| Crystal | Space group | Theory | HSE06+SOC band gap [eV] | Signed inversion gap at the HSE06 level (positive if normal, negative if inverted) [eV] |
|---|---|---|---|---|
| IrSn3S | C2/c | HSE06 with spin-orbit coupling | 0.53 | 0.59 |